gaseous FNO, name: nitrosyl fluoride
functional: binary-encounter-Bethe (BEB) theory on G0W0 levels//ωB97X-D3(BJ)
remark: not checked against measurements
total electron impact ionisation cross-section at 200 eV: 3.80 Å²
total electron impact ionisation cross-section at 500 eV: 2.49 Å²
total electron impact ionisation cross-section at 1000 eV: 1.58 Å²